Simulation summary

In2Al2AsP3 [P3m1, trigonal] by optB88-vdW → computed E_gap 0.70 eV